DFT results

Al migration along the Σ9 (221)[1-10] symmetrical tilt grain boundary in fcc Ir by PBEsol (remark: the same calculation in r2SCAN missed its lab check) → Em(Al_Ir–V_Ir) along [1-10] 1.58 eV, Em(Al_Ir–V_Ir) along [11-4] 1.81 eV, Em^[1-10] (Al interstitial/interstitialcy) 1.03 eV, Em^[11-4] (Al interstitial/interstitialcy) 3.49 eV